When trigonal In₃Ni₂ [P3̄m1, trigonal] ((10-10) top surface, current in that plane and perpendicular to [-12-10], single crystal with fully diffuse surfaces) is calculated with r²SCAN + a Boltzmann size-effect model (remark: not checked against measurements; its bulk resistivity comes from a calculation that missed its lab check), the square-wire resistivity at 295 K (5 nm wide) is 31.9 μΩ cm, the square-wire resistivity at 295 K (10 nm wide) is 22.0 μΩ cm and the square-wire resistivity at 295 K (20 nm wide) is 16.2 μΩ cm.
We ran r2SCAN on O-vacancy defect near the interface of an amorphous ZrO₂ film on amorphous Al₂O₃ (0.9 Å into the amorphous Al2O3 from interface 1, at a site bonded to 2 Al + 1 Zr) (remark: one site in one model; shallow levels aren't counted; includes a wider rearrangement of the stack; a lower structure may be missing) and found that its stable charge with the Fermi level at the VBM of amorphous ZrO2 is 2 e and its stable charge with the Fermi level at the CBM of amorphous ZrO2 is 0.00 e.